Calculated properties

* Zn2SnO4 (P4122) doped with 1.5×10^21 cm^-3 W on Zn sites (6.25% substitution), periodic array of neutral dopants, site beside 6 O, at the undoped r2SCAN lattice, site symmetry 2, no spin-orbit coupling: HSE06 on r²SCAN geometries (remark: not checked against measurements) calculated band gap of the undoped host 3.226 eV
* gaseous Mn(MeCp)(CO)2, name: dicarbonyl(methylcyclopentadienyl)manganese: binary-encounter-Bethe (BEB) theory on G0W0 levels//ωB97X-D3(BJ) (remark: not checked against measurements; a ground state's spin is unsure) total electron-impact ionization cross section at 50 eV 23.1 Å², total electron-impact ionization cross section at 70 eV 24.9 Å², total electron-impact ionization cross section at 100 eV 24.8 Å², total electron-impact ionization cross section at 200 eV 20.5 Å², total electron-impact ionization cross section at 500 eV 12.6 Å², total electron-impact ionization cross section at 1000 eV 7.75 Å²
* amorphous GaZnO_x (Ga/Zn = 1/1), Ga atom (bonded to 4 O; 3.91 Å from the defect) at an O vacancy holding two H (charge 0; as two H on metals; the missing O was bonded to 2 Ga and 1 Zn; nearest metals Ga at 1.7 Å, Ga at 2.9 Å, Ga at 3.1 Å, Zn at 3.6 Å and Ga at 3.7 Å): r2SCAN (remark: such values missed their lab check; a learned potential made the glass; includes a lasting rearrangement of the glass) quadrupole coupling C_Q of ⁷¹Ga -12.1 MHz, field-gradient asymmetry η 0.30
* hydrogen-occupied oxygen vacancy (one H) in a-In-Al-Zn-O, metal atomic ratio In:Al:Zn = 3:1:2: HSE06 (remark: a learned potential made the glass; not checked against measurements; in r2SCAN it would probably ionise first at some sites) standard deviation over sites of the lowest single-hop barrier (charge +1, H moves among the metals) 0.58 eV, standard deviation over sites of the lowest single-hop barrier (charge +1, from H on metal to a hydroxyl) 0.41 eV
* amorphous InGaO_x (In/Ga = 3/1), O atom (bonded to 3 In and 1 Ga; 2.43 Å from the defect) at an O vacancy (charge 0; the missing O was bonded to 2 In and 2 Ga; nearest metals Ga at 1.5 Å, Ga at 1.7 Å, In at 2.5 Å, In at 2.7 Å and In at 3.6 Å): r2SCAN (remark: such values missed their lab check; a learned potential made the glass) quadrupole coupling C_Q of ¹⁷O -2.98 MHz, field-gradient asymmetry η 0.50
* second intermediate in Si–Ge bond cleavage of Si(OH)3-Ge(SiH3)3 (SiGe cluster model) by HF in water, 3 further explicit waters, etchant at 1 mol/L, associative path; at this point: with the bond broken and a new group on the center: B3LYP-D4/C-PCM Si-Ge distance (bond to the leaving group) 4.112 Å, Si-F distance (new bond) 1.606 Å, angle between the new bond and the bond to the leaving group 155 degrees
* initially bare InP(110), after adsorbing 10.9 Br per nm², removal of one surface atom as InBr2(g), 1.47 nm² cell: RPBE//r²SCAN+rVV10 (remark: not checked against measurements; a rebuilt layer, which a real surface needn't reach; an upper bound) removal energy (at the easiest site found, with any ligands taken from the surface) 1.44 eV
* CH3C(O)CHC(CH2)O adsorbate on the Al/Ru-terminated RuAl(110) facet: RPBE//rev-vdW-DF2 (remark: the same calculation in rev-vdW-DF2 missed its lab check) formation energy (against CH4(g), H2O(g) and H2(g)) 6.44 eV
* 4H-SiC(0001) with every top-layer Si capped by one OH, reaction O-H* + ZnEt2 → O-ZnEt* + C2H6 (first ligand exchange), 0.98 nm² cell: transition-state theory on rev-vdW-DF2//r²SCAN+rVV10 (remark: r2SCAN+rVV10 missed its lab check on barriers; on the hexagonally stacked one of this polytype's two terraces) log10 of the rate constant of crossing the barrier in s⁻¹ (from the adsorbed state, 100 °C) 5.6, log10 of the rate constant of crossing the barrier in s⁻¹ (from the adsorbed state, 200 °C) 7.0, log10 of the rate constant of crossing the barrier in s⁻¹ (from the adsorbed state, 300 °C) 7.9, log10 of the rate constant of crossing the barrier in s⁻¹ (from the adsorbed state, 400 °C) 8.5
* polar orthorhombic (Pca21) HfO2 with Y on 3.12% of the cation sites and P on 3.12% of the cation sites, stress-free, one quasi-random Hf30YPO64 cell: r²SCAN+rVV10 density 10.102 g/cm³, effective polar phonon frequency 305 cm-1
* the aqueous cleavage of the Si-O bond of Si(CH=CH2)(CH3)2-OSiH3 (a cluster model of a silylated oxide or low-k film) by water (helped by H3PO4), 3 further explicit waters, etchant at 1 mol/L, associative path: PBE0-D3(BJ)/SMD//B3LYP-D4 (remark: this method missed its lab check) Gibbs energy of the reactant complex relative to the separated reactants (25 °C) 14.0 kJ/mol, Gibbs energy of the first transition state relative to the separated reactants (Si-O forms and 2 H transfers, 25 °C) 103.9 kJ/mol, Gibbs energy of the intermediate relative to the separated reactants (adduct, 25 °C) 103.5 kJ/mol, Gibbs energy of the product complex relative to the separated reactants (25 °C) 27.5 kJ/mol
* gaseous InCl(NEtMe), name: chloro(ethylmethylamido)indium: G0W0@ωB97X-D3(BJ)//ωB97X-D3(BJ) (remark: not checked against measurements) binding energy of occupied level 13 (counted from the highest, with levels of like energy grouped) 14.9 eV, binding energy of occupied level 14 (counted from the highest, with levels of like energy grouped) 15.3 eV, binding energy of occupied level 15 (counted from the highest, with levels of like energy grouped) 15.8 eV, binding energy of occupied level 16 (counted from the highest, with levels of like energy grouped) 16.2 eV, binding energy of occupied level 17 (counted from the highest, with levels of like energy grouped) 16.3 eV, binding energy of occupied level 18 (counted from the highest, with levels of like energy grouped) 16.9 eV